Within r2SCAN+rVV10, a C atom (bonded to 3 H and Ga; one of 2 alike) of intact adsorbed GaMe3 on bare monoclinic ZrO2(-111) (coverage 0.75 per nm²) is found to have a minimum C–H bond length of 1.09 Å, a d_max(C–H) of 1.10 Å, a r(C-Ga) of 2.00 Å and a height h above the top non-H atom of the adsorbate-free slab of 2.0 Å.

A C atom (bonded to 3 H and N; one of 4 alike) of intact adsorbed SiH2(NMe2)2 on pristine Mo(110) (surface coverage 0.89 nm⁻²) was studied in r2SCAN+rVV10, where its minimum C–H bond length equals 1.09 Å, its d_max(C–H) equals 1.10 Å, its r(C-N) equals 1.45 Å and its height h above the top non-H atom of the adsorbate-free slab equals 4.0 Å.

Within r2SCAN+rVV10, a C atom (bonded to 3 H and Al; one of 2 alike) of intact adsorbed AlMe2(OiPr) on bare GaAs(110) (coverage 0.74 per nm²) is found to have a minimum C–H bond length of 1.09 Å, a d_max(C–H) of 1.10 Å, a r(C-Al) of 1.97 Å and a height h above the top non-H atom of the adsorbate-free slab of 3.1 Å.

Within r2SCAN+rVV10, a C atom (bonded to 3 H and C; C-C 1.51 Å) of intact adsorbed acetylacetone (enol) on bare Pt(111) (coverage 0.94 per nm²) is found to have a minimum C–H bond length of 1.09 Å, a d_max(C–H) of 1.10 Å and a height h above the top non-H atom of the adsorbate-free slab of 3.1 Å.